First-principles data

beta-indium(II) selenide, 2D sheet, 3-layer stack; PET-OMAD-S+D3(BJ) (machine-learned potential); energy of cleavage: 0.50 J/m²
Bi2Sb2SeTe5 (Cm), sheet, 2 layers; PBE+D3(BJ); energy of cleavage: 0.45 J/m²
Sb2Te3 (diantimony tritelluride) (R-3m), 2D sheet, 1 ML; PBE+D3(BJ); energy of cleavage: 0.47 J/m²
GeBiSbTe4 (R3m), 2D sheet, 1 ML; rVV10; energy of cleavage: 0.48 J/m²
MoSeTe (P-3m1), 2D sheet, 1 ML; PBE+D3(BJ); energy of cleavage: 0.58 J/m²
ScPd5I2 (I4/mmm), sheet, 1 layer; LDA; energy of cleavage: 0.35 J/m²
HfS3 (hafnium trisulphide) (P2_1/m), 2D sheet, 2-layer stack; PET-OMAD-S+D3(BJ) (machine-learned potential); energy of cleavage: 0.63 J/m²
2H-gallium monosulfide, 2D sheet, 1 ML; r²SCAN+D3(BJ)-ATM; energy of cleavage: 0.21 J/m²
HfSTe (P3m1), 2D sheet, 1 ML; PBE+D3(BJ); energy of cleavage: 0.43 J/m²
2H-tungsten(IV) sulfide, 2D sheet, 3-layer stack; rev-vdW-DF2; energy of cleavage: 0.39 J/m²
1T-platinum(IV) selenide (P-3m1), 2D sheet, 3-layer stack; PBE+D3(BJ); energy of cleavage: 0.73 J/m²
AuBiAsBr (R3m), sheet, 1 layer; PBE+D3(BJ); energy of cleavage: 0.42 J/m²
ZrSnS4 (P2/m), sheet, 3 layers; PBE+D3(BJ); energy of cleavage: 0.37 J/m²
PtS2 (platinum disulphide) (P-3m1), 2D sheet, 2-layer stack; PBE+D3(BJ); energy of cleavage: 0.61 J/m²
ScFeCl6 (R3), 2D sheet, 2-layer stack; rev-vdW-DF2; energy of cleavage: 0.21 J/m²
PbCdTe2 (R3m), 2D sheet, 2-layer stack; PBE+D3(BJ); energy of cleavage: 0.34 J/m²